{"compound": "Hf₂Pd₃Ag intermetallic", "space_group": "P4mm", "method": "PBEsol", "lowest ω_opt(Γ) (< 0 if imaginary) [1/cm]": 79.21}
{"compound": "FeNiAl₂ intermetallic", "space_group": "P4/mmm", "method": "HSE06", "DOS near EF (about ±0.2 eV) [states/eV per atom]": 0.217, "Fermi-surface average of vF [10⁵ m/s]": 8.078}